Computed values

GaHfMo3O8 (P63mc, hexagonal) by r2SCAN+U → maximum atomic magnetic moment μ_max 1.61 Bohr magnetons, saturation magnetic polarisation Js 0.00 T
CaAl2O4-II by r²SCAN → Λ50 at 300 K (phonon BTE, r2SCAN) 14.7 nm, four-phonon scattering fraction for heat-carrying modes at 300 K from the Boltzmann transport equation with r2SCAN 12.0 %